At the HSE06 level, B on C's site in ScAl3C3 (P63/mmc) (site 4f at 1/3 2/3 0.09) shows a transition level ε(-/0) measured from the VBM of 0.00 eV and a transition level ε(-/0) measured down from the CBM of 0.74 eV.
According to HSE06, the (10$\bar{1}$4) facet of Ba$_3$Mn$_2$IrO$_9$ (R$\bar{3}$m, #166) (Mn$_2$O$_2$-terminated, with 2 O beneath, from the bulk band edges) has an ionization potential of 5.61 eV.
At the r²SCAN with HSE06 band edges level, a vacant Ga site (Vac$_{Ga}$) in MgGa$_2$SiAs$_4$ (I$\bar{4}$2m, #121) (in the growth that favours it most) (remark: further charges may be stable) shows an energy of formation for net charge +3 with the electron chemical potential at the VBM of 1.77 eV, an energy of formation for net charge +2 with the electron chemical potential at the VBM of 1.86 eV, an energy of formation for net charge +1 with the electron chemical potential at the VBM of 1.87 eV, an energy of formation for net charge 0 with the electron chemical potential at the VBM of 2.78 eV, an energy of formation for net charge -1 with the electron chemical potential at the VBM of 3.44 eV and an energy of formation for net charge -2 with the electron chemical potential at the VBM of 3.96 eV.
At the r²SCAN+rVV10 level, a self-trapped electron polaron in Ga$_2$TeS$_2$ (Cc, #9) (remark: no self-trapped carrier was found) shows a self-trapping energy of 0.00 eV.
At the r²SCAN+rVV10 with HSE06 band edges level, Sn substituting for In (Sn$_{In}$) in BiInSe$_3$ (R3m, #160) (in the growth that favours it most) shows a formation energy (E$_F$ = E$_g$/2) of 0.20 eV.
According to HSE06, a Si self-interstitial (Si$_{i}$) in X1-La$_2$SiO$_5$ has a transition level ε(4-/2-) measured from the VBM of 5.76 eV and a transition level ε(4-/2-) measured down from the CBM of 0.48 eV.
At the r²SCAN level, the (10$\bar{1}$0) facet of V$_3$AsTe$_3$ (P6$_3$/m, #176) (Te-terminated, with V beneath) shows a theoretical band gap at the surface of 0.00 eV.
At the r²SCAN level, the (010) facet of wolframite-type MgMoO$_4$ (P2/c, #13) (terminated by 2 O, with Mg beneath, from the bulk band edges) shows an electron affinity (EA) of 4.15 eV.
At the r²SCAN with HSE06 band edges level, a vacant Ba site (Vac$_{Ba}$) in BaZnF$_4$ (Cmc2$_1$, #36) (in the growth that favours it most) (remark: further charges may be stable) shows an energy of formation for net charge -1 with the electron chemical potential at the VBM of 3.47 eV and an energy of formation for net charge -2 with the electron chemical potential at the VBM of 5.71 eV.
According to r²SCAN, Au hopping between interstitial positions in Ge (q = +1) has an E$_{mig}$ for diffusion in three dimensions of 0.25 eV.
At the r²SCAN with HSE06 band edges level, Mg substituting for Al (Mg$_{Al}$) in Al$_7$BN$_8$ (Cm, #8) (site 4b at 0.34 0.24 0.17) (remark: further charges may be stable) shows a number of unpaired electrons per defect of charge +2 of 1 and a number of unpaired electrons per defect of charge -1 of 0.00.
At the DD-RSH-CAM level, Nb on W's site in Rb2WO4 (C2/m) (remark: further charges may be stable) shows a transition level ε(-/+) measured from the VBM of 3.87 eV and a transition level ε(-/+) measured down from the CBM of 4.88 eV.
According to r²SCAN with HSE06 band edges, As substituting for S (As$_{S}$) in Zn$_4$P$_6$N$_{12}$S (I$\bar{4}$3m, #217) has a zero-phonon transition energy for electron capture by the q = 0 defect of 4.10 eV, a relaxation energy E$_{rel}$ (electron capture, initial charge 0) of 0.72 eV, a mean phonon energy of the q → q − 1 electron-capture transition with q = 0 of 51 meV, a Huang–Rhys factor S (lower bound, electron capture, q = 0) of 14.0, a configuration-coordinate crossing-point barrier for electron capture by the 0 charge state of 4.00 eV and a luminescence peak if a centre of charge 0 captures an electron radiatively of 3.38 eV.
At the r²SCAN level, the (20$\bar{1}$) facet of Sr$_2$ScIrO$_6$ (C2/m, #12) (terminated by 2 O, with Sr beneath and, on the other side, Sc-terminated, with 2 O beneath) shows a mean surface excess energy per unit area of 1.84 J/m^2 and an isotropic part of the mean tensile surface stress of 0.5 N/m.
According to r²SCAN with HSE06 band edges, Pt in an interstitial position (Pt$_{i}$) in GaAs (remark: further charges may be stable) has a full width at half maximum of the emission band at 300 K for electron capture at charge +1 of 0.21 eV.
At the r²SCAN level, the (001) surface of BaAgP3O9 (P212121) (ending in O over O and BaO) shows a surface energy of 0.32 J/m^2.